Computed values

crystal; space group; theory; result
BeKAs; P-6m2; HSEsol; effective mass of electrons 0.46 m_0
Nb3Ti4; R-3m; GGA-PBEsol; compression modulus 136 GPa